DFT results

Formula; Symmetry; Method; Remark; Result
Ti₂V₁₁; R3̄m; r2SCAN; -; net magnetic moment 0.1 μB per atom
ErAl; Pbcm; r2SCAN; -; "unscreened plasma energy of free electrons 2.41 eV; least unscreened plasma energy over polarisations 1.76 eV; lowest plasmon 14.19 eV; plasmonic quality −ε1/ε2 at 633 nm 0.19; sunlight absorbed by an opaque piece 41 %; daylight through a 10 nm film 25 %"
Zr₃Rh₂PdIn₂Al; Amm2; r2SCAN; metallic, and in good metals electrons carry most of the heat; "bulk over shear modulus 2.57; longitudinal sound speed 4.99 km/s; transverse sound speed 2.52 km/s; mean sound speed 2.83 km/s; Debye temperature 318 K; minimum lattice thermal conductivity 0.80 W/(m K)"
Sc₂Pt₂Ga₃Sn; Cm; r2SCAN; -; volume 18 Å³ per atom